Simulation summary

TASK run on B3N2P [I-4m2], (100) surface, 8.3 Å film finished: ionization potential = 4.38 eV
r²SCAN+rVV10 run on tetragonal CsCuF3(100) [P4/mbm], 6.4 Å thick layer finished: ionization potential = 6.38 eV
DFT-PBEsol run on tetragonal KHI2(100) [I4/mcm], 3.9 Å thick layer finished: ionization potential = 6.38 eV
DFT-r2SCAN run on CdGeN2 (cadmium germanium nitride), slab model of the (010) surface, around 14 Å in thickness, indices relative to the ordered structure's axes, outermost Cd exchanged for Mg finished: ionization potential = 5.71 eV
HSEsol run on monoclinic SnGeSb4Te8 [Pm], 2D sheet, layer count 1 (remark: doubtful) finished: ionization potential = 5.54 eV
DFT-r2SCAN run on Bi2Sb2Se3Te3, S_Se defect (3-fold site) in a sheet, 1 of 6 replaced (remark: doubtful) finished: ionization potential = 5.59 eV
r²SCAN+D3(BJ) run on tetragonal TaAsO5(100) [P4/n], 13.3 Å thick layer finished: ionization potential = 8.25 eV
DFT-HSE06 run on AgBS2, slab model of the (100) surface, ca. 13 Å thick, in the ordered crystal's own setting finished: ionization potential = 6.37 eV
r²SCAN+rVV10 run on trigonal CeTi2O6(11-20) [P-31m], 10.1 Å thick layer finished: ionization potential = 7.35 eV
DFT-HSE06 run on tetragonal BaAl2Te4(101) [P4/nbm], 13.1 Å thick layer finished: ionization potential = 5.84 eV
WC run on tetragonal AuGaSe2(101) [I-42m], 15.4 Å thick layer finished: ionization potential = 5.84 eV
r²SCAN+D3(BJ) run on SbS2 [C2/m], sheet, 1 layer finished: ionization potential = 5.56 eV
rev-vdW-DF2 run on Ca2AsI [R-3m], (11-20) surface, 10.8 Å film finished: ionization potential = 4.07 eV
vdW-DF-C09 run on orthorhombic LaCuO3(010) [Pbcm], 12.6 Å thick layer finished: ionization potential = 4.71 eV
DFT-r2SCAN run on tetragonal YBiV2O8(100) [I-4m2], 10.8 Å thick layer finished: ionization potential = 7.47 eV
HSE06@PBE run on Sb4Se3Te3 [Cm], sheet, 1 layer (remark: doubtful) finished: ionization potential = 5.31 eV
DFT (LDA) run on orthorhombic Zr2TiGeO8(010) [Imm2], 9.9 Å thick layer finished: ionization potential = 7.43 eV
DFT-r2SCAN run on trigonal RbLiRuF6(11-20) [P312], 10.6 Å thick layer finished: ionization potential = 6.14 eV
HISS run on orthorhombic K2PtSb2(010) [Cmcm], 14.5 Å thick layer finished: ionization potential = 3.05 eV
DFT-r2SCAN run on orthorhombic barium metagermanate(100), 9.1 Å thick layer finished: ionization potential = 5.61 eV
DFT-HSE06 run on SrRhO6I [P312], (11-20) surface, 10.4 Å film finished: ionization potential = 6.77 eV
DFT-r2SCAN run on monoclinic Mg2C3 (dimagnesium tricarbide) [C2/m], (010) face, 9.3 Å thick layer finished: ionization potential = 4.28 eV
DFT-PBEsol run on trigonal Ca2PbBr6(10-10) [P-31m], 18.9 Å thick layer finished: ionization potential = 6.27 eV
TM run on Cd2OTe [I-42d], (110) surface, 6.1 Å film finished: ionization potential = 5.25 eV